First-principles data

amorphous phase of InGaZnO$_{4}$, reaction Ga-O + HBr → Ga-Br + H-O of one molecule with one Ga-O bond, at one 1.87 Å bond of the attacked GaO5 unit, selected for low transition-state energy, the leaving O bound to 2 Ga and 1 Zn at 115° and 123° from the bond by r²SCAN+rVV10 (remark: a learned potential made the glass; other bonds change too; the molecule falls apart with no barrier; the attacked bond doesn't fully break; includes a lasting rearrangement of the glass) => reaction-energy zero-point correction ΔZPE (free gas and pristine glass as reference) 0.13 eV
hydroxylated α-cristobalite SiO$_{2}$(101) (single silanols, 4.9 OH/nm²), reaction Mg-O-H* + ZrCl4 → Mg-O-ZrCl3* + HCl (next cycle's ligand exchange; following O-H* + MgCp2 → O-Mg(C5H5)* + CpH and then O-Mg(C5H5)* + H2O → O-Mg(OH)* + CpH; the grafted Mg is bonded to two O and one OH of the surface), periodic cell with a 1.63 nm² cross section by r²SCAN+rVV10 (remark: the reference surface relaxed to a lower form; the starting fragment isn't quite the equation's; the surface rearranged as it relaxed) => ZPE contribution to ΔE$_{rxn}$ (separated products relative to separated reactants) -0.18 eV